Simulation summary

When ScTiCo4 (space group F-43m) is calculated with r2SCAN, the E_form is -0.23 eV atom⁻¹. We ran r2SCAN on Y4Ti3O12 (space group P-1) and found that its E_form is -3.63 eV atom⁻¹. We ran r2SCAN on Al5Rh4Mn (space group P4/mmm) and found that its E_form is -0.98 eV atom⁻¹. When CePb2Tl3Te6 (space group C2/m) is calculated with r2SCAN+rVV10, the E_form is -0.63 eV atom⁻¹. We ran r2SCAN on Pt3Sn2Ge2 (space group C2/m) and found that its E_form is -0.40 eV atom⁻¹. When Cd4LaSr3 (space group P4/mmm) is calculated with r2SCAN, the E_form is -0.35 eV atom⁻¹. We ran r2SCAN on Ga3RhRu2Pa3 (space group P-62m) and found that its E_form is -0.73 eV atom⁻¹. We ran r2SCAN on Pt (space group P63/mmc) and found that its E_form is 0.04 eV atom⁻¹. When La5Ir4Sn10 (space group P4/mbm) is calculated with r2SCAN, the E_form is -0.77 eV atom⁻¹. We ran r2SCAN on Pu3ScK4O8 (space group R-3m) and found that its E_form is -2.77 eV atom⁻¹. We ran r2SCAN on NiFeZr4As2 (space group Pm) and found that its E_form is -0.81 eV atom⁻¹. When Cu3Tl4Br10 (space group I4/mmm) is calculated with r2SCAN+rVV10, the E_form is -0.66 eV atom⁻¹. When HfFeSb (space group P-62m) is calculated with r2SCAN, the E_form is -0.26 eV atom⁻¹. When NiY6S5 (space group C2/m) is calculated with r2SCAN, the E_form is -1.97 eV atom⁻¹. We ran r2SCAN+rVV10 on Sn2La6NF (space group Fm-3m) and found that its E_form is -1.39 eV atom⁻¹. We ran r2SCAN on ZnIr2Sc4 (space group R-3m) and found that its E_form is -0.81 eV atom⁻¹. We ran r2SCAN on PuCrPbO6 (space group P-31c) and found that its E_form is -2.15 eV atom⁻¹. We ran r2SCAN+rVV10 on C10H12AgN5O3 (space group C2/c) and found that its E_form is -0.13 eV atom⁻¹. We ran r2SCAN on ZnW4Ta5 (space group P4/mmm) and found that its E_form is -0.07 eV atom⁻¹. When Y2Co2Sn (space group Cmmm) is calculated with r2SCAN, the E_form is -0.41 eV atom⁻¹. We ran r2SCAN on PdNi3TiZrHfAs4 (space group Pm) and found that its E_form is -0.81 eV atom⁻¹. We ran r2SCAN on GaAu2MgCa (space group I-4m2) and found that its E_form is -0.64 eV atom⁻¹. When PaCrO5 (space group C2) is calculated with r2SCAN, the E_form is -2.73 eV atom⁻¹. When AlNi5B2 (space group Immm) is calculated with r2SCAN, the E_form is -0.31 eV atom⁻¹. When BaPd2Ga5 (space group Immm) is calculated with r2SCAN, the E_form is -0.57 eV atom⁻¹. We ran r2SCAN on ordered V3Sn0.75Si0.25 (space group Pmmm) and found that its E_form is -0.20 eV atom⁻¹. We ran r2SCAN on SnNb4B2P (space group P-6m2) and found that its E_form is -0.72 eV atom⁻¹. When C12H12N2O3S (space group P-1) is calculated with r2SCAN+rVV10, the E_form is -0.11 eV atom⁻¹. When InSc2K3O6 (space group C2/m) is calculated with r2SCAN, the E_form is -2.60 eV atom⁻¹. We ran r2SCAN on Ta3C (space group R-3m) and found that its E_form is -0.43 eV atom⁻¹. We ran r2SCAN on Sn4AgNi3Y2 (space group P-4m2) and found that its E_form is -0.45 eV atom⁻¹. We ran r2SCAN+rVV10 on SiPI (space group Pca2_1) and found that its E_form is -0.25 eV atom⁻¹.